Calculated properties

## HfVCrC (P4/nmm)
DFT (r2SCAN) results
D_calc: 9.12 g/cm³
energy relative to competing phases: 132 meV per atom
cohesive energy (E_coh): 5.95 eV per atom
N(EF): 0.21 per eV per atom

## MgAlNbWN4 (011) (Pmma)
DFT (r2SCAN) results
surface formation energy: 2.59 J/m2

## NbCrCo2 (F-43m)
DFT (r2SCAN) results
magnetic moment: 1.25 μ_B/atom

## NaPr2Cl6 (P42/m)
r²SCAN+U results
formation energy per atom: -2.27 eV per atom

## Li7PS2 (R-3)
hybrid DFT (HSE06) results
calculated smallest direct gap: 1.58 eV

## TaMoFe4 (P63mc)
DFT (r2SCAN) results
maximum atomic magnetic moment μ_max: 2.67 μB
saturation magnetization: 1.50 T
magnitude of the spin polarization at the Fermi level: 10 %
min(E_non-FM) − EFM: 38 meV per magnetic atom

## TaNbMn4Sn2 (100) (P4/mmm)
DFT (r2SCAN) results
surface formation energy: 1.43 J/m2

## ScGaAl2O6 (Cm)
G0W0 with the Bethe-Salpeter equation (from r²SCAN) results
energy of the lowest-lying direct excitonic state at the G₀W₀+BSE level: 6.20 eV
calculated exciton binding energy Eb accounted for in the optical band gap: 0.62 eV

## AgCO2F2 (P21/c)
DFT (r2SCAN) results
maximum atomic magnetic moment μ_max: 0.47 μB
saturation magnetization: 0.00 T
min(E_non-FM) − EFM: -79 meV per magnetic atom

## CoGa6O (R-3m)
DFT (r2SCAN) results
D_calc: 5.67 g/cm³
energy relative to competing phases: 226 meV per atom
cohesive energy (E_coh): 3.39 eV per atom
N(EF): 0.29 per eV per atom

## Bi2Mo2O7 (Cc)
r²SCAN+U results
shear modulus: 61 GPa
Young's modulus of elasticity: 154 GPa

## ZrMnAu2 (C2/m)
DFT (r2SCAN) results
magnetic moment: 0.00 μ_B/atom

## ZnFeO2 (Cm)
r²SCAN+U results
maximum atomic magnetic moment μ_max: 3.28 μB
saturation magnetization: 0.00 T
min(E_non-FM) − EFM: -71 meV per magnetic atom

## SrLaMnTaO6 (Pc)
hybrid DFT (HSE06) results
calculated smallest direct gap: 4.18 eV
D_calc: 7.01 g/cm³
energy relative to competing phases: -16 meV per atom

## Ta2CoB2 (201) (P4/mbm)
DFT-PBEsol results
surface formation energy: 3.11 J/m2

## Y2Be2SiO7 (P-421m)
diffusion Monte Carlo on cohesion (with LDA's fixed nodes) results
diffusion Monte Carlo cohesive energy: 6.84 eV per atom

## NiPdP (P-62m)
DFT (r2SCAN) results
cell volume per atom: 12.5 A^3/atom

## Mn3Ga (Pm-3m)
DFT (r2SCAN) results
formation energy per atom: -0.12 eV per atom

## Zr6Si (Cmme)
DFT (r2SCAN) results
formation energy per atom: -0.28 eV per atom

## Mg2NF (R-3m)
the relaxation of a second structure type (r²SCAN) results
calculated shift in the Kohn–Sham gap upon conversion to the chalcopyrite polymorph: 0.27 eV
volumetric change ΔV/V upon conversion to the chalcopyrite-type phase: 21.1 %

## Ta6Mo12Ga5AlB24 (P-62m)
DFT (r2SCAN) results
formation energy per atom: -0.50 eV per atom

## LiCo2Ge (Fm-3m)
DFT (r2SCAN) results
shear modulus: 105 GPa
Young's modulus of elasticity: 248 GPa

## Li2CoO2 (Ibca)
r²SCAN+U results
cell volume per atom: 9.9 A^3/atom

## NiOs2O6 (P42/mnm)
DFT (r2SCAN) results
maximum atomic magnetic moment μ_max: 1.47 μB
saturation magnetization: 0.00 T
min(E_non-FM) − EFM: -14 meV per magnetic atom